Formula & System & Functional & Length of the newly formed Si-F bond in the product [angstrom] \\
\hline
Si(100)-(2×1):F with one F on each dimer atom & etch step (*O)2(*SiF)SiF + F(g) → (*O)2SiF2 + *SiF• (F• breaking the Si-Si dimer bond; O inserted in two of its back bonds), 1.18 nm² cell & r²SCAN+rVV10 & 1.57 \\